Calculated properties

Task: estimate the DFT (r2SCAN) result for Y₂CuP (space group Amm2).
Answer: mean imaginary part of the interband dielectric function from 800 to 2500 nm 15

Q: What does DFT (r2SCAN) give for AgAu₆Ga (space group Amm2)?
A: The elastic stiffness C44 is 20.5 GPa, the elastic stiffness C55 is 6.6 GPa and the elastic stiffness C66 is 13.0 GPa.